Calculated properties

| formula | symmetry | case | functional | result |
|---|---|---|---|---|
| TiZnPb2 | P4/mmm | - | WC | electronic DOS in a window of about ±0.2 eV centered on the Fermi energy 0.661 states/eV per atom; VRH shear modulus G 18.97 GPa; polycrystalline Young's modulus (Hill) 52.33 GPa; single-crystal elastic constant C11 106.9 GPa; single-crystal elastic constant C12 39.49 GPa; single-crystal elastic constant C13 61.55 GPa |
| F1 K3 O4 | I4/mmm | - | WC | electronic DOS in a window of about ±0.2 eV centered on the Fermi energy 1.268 states/eV per atom |
| Eu1 Ni1 Sn3 | I4mm | +0.8% (001) biaxial strain | PBEsol | electronic DOS in a window of about ±0.2 eV centered on the Fermi energy 0.630 states/eV per atom; spin polarization ratio near the Fermi energy 44.23 %; largest atomic spin magnetic moment 6.567 Bohr magnetons; energy relative to the unstrained structure 1.012 meV atom⁻¹; mean in-plane stress σ$_{∥}$ (positive = tensile) 0.894 GPa |
| Pb1 Pt1 U1 | P$\bar{6}$2m | - | PBEsol | electronic DOS in a window of about ±0.2 eV centered on the Fermi energy 2.576 states/eV per atom; spin polarization ratio near the Fermi energy 82.03 %; largest atomic spin magnetic moment 2.293 Bohr magnetons |
| ThSi2-type YSi$_{2}$ | - | - | WC | electronic DOS in a window of about ±0.2 eV centered on the Fermi energy 0.402 states/eV per atom |
| Au2 Cd3 Pt1 | P4/mmm | - | HSE03 | electronic DOS in a window of about ±0.2 eV centered on the Fermi energy 0.260 states/eV per atom |
| Cu2 Se1 Te2 | C2/m | - | BEEF-vdW | electronic DOS in a window of about ±0.2 eV centered on the Fermi energy 0.599 states/eV per atom |
| Au3 Pd1 Sb6 | P3m1 | - | rVV10 | electronic DOS in a window of about ±0.2 eV centered on the Fermi energy 0.552 states/eV per atom |
| Au1 Pd2 Pt1 | P4/mmm | +1% (001) biaxial strain | LDA | electronic DOS in a window of about ±0.2 eV centered on the Fermi energy 1.433 states/eV per atom; average Fermi velocity 2.826 10⁵ m/s; mean in-plane stress σ$_{∥}$ (positive = tensile) 1.569 GPa |
| BaVCoP2 | I-4m2 | - | r²SCAN | electronic DOS in a window of about ±0.2 eV centered on the Fermi energy 0.576 states/eV per atom; spin polarization ratio near the Fermi energy -36.97 %; largest atomic spin magnetic moment 1.247 Bohr magnetons |
| Al1 Ga1 Mg6 | P4/mmm | - | LDA | electronic DOS in a window of about ±0.2 eV centered on the Fermi energy 0.385 states/eV per atom |
| Nb1 Pt1 Si1 | Imma | - | PBEsol | electronic DOS in a window of about ±0.2 eV centered on the Fermi energy 0.439 states/eV per atom |